Simulation summary

Compound & Symmetry & Case & Functional & Remark & Phonon frequency at 50% cumulative lattice thermal conductivity [THz] & Phonon mean-free-path threshold below which 50% of heat conduction occurs [nm] \\
\hline
zinc-blende GeSi & F-43m & Ta on Ge's site, ordered model, charge -1, 2 unpaired electrons, no free-carrier scattering, 1e20 defects/cm³, 300 K, relaxation-time approximation & r²SCAN + T-matrix and Boltzmann transport & this method missed its lab check on dopants that give free carriers; leaves out scattering by the defect's spin or reorientation; the real, disordered material conducts heat much less well & 1.4 & 480 \\
InP & - & Gd incorporated on the In sublattice (Gd$_\text{In}$), neutral defects, 1 × 10²⁰ cm⁻³, 300 K, RTA & r²SCAN + T-matrix and Boltzmann transport & this method missed its lab check & 1.2 & 190 \\
AlN & - & Cl interstitial (Cl$_\text{i}$), q = +1, defect density 1×10²⁰ cm⁻³, RTA at 300 K, without phonon-carrier scattering & HSE06 (partly with r²SCAN force constants) + T-matrix and Boltzmann transport & the same calculation in r2SCAN missed its lab check on dopants that give free carriers; the defect's scattering is probably a little low & 3.0 & 420 \\
4H-SiC & - & Ta incorporated on the C sublattice (Ta$_\text{C}$), 4H, C(k) site, q = +1, off-center Ta, no phonon-carrier scattering, n$_{def}$ = 1×10²⁰ cm⁻³, BTE-RTA at 300 K & r²SCAN + T-matrix and Boltzmann transport & this method missed its lab check on dopants that give free carriers; the defect's scattering is probably a little low & 2.3 & 380 \\